{"formula": "T-phase (P42/nmc) ZrO2 (101) film with 6 layers of metal ions and vacuum on both sides", "case": "planes indexed in a 3.6 Å × 3.6 Å × 5.2 Å cell, no surface passivation, 1 substitutional Sr (Zr site, top cation layer) and 1 vacant O site per 45 Å² cell", "xc": "r2SCAN+rVV10", "remark": "not checked against measurements", "average effective coordination number (ECN) of strontium atoms": 7.0, "mean strontium bond length ⟨d⟩ [angstrom]": 2.509, "mean QTAIM charge of Sr [e]": 1.63, "nearest oxygen vacancy–strontium distance [angstrom]": 4.05, "mean bond-vector change far from the dopant atoms [angstrom]": 0.02}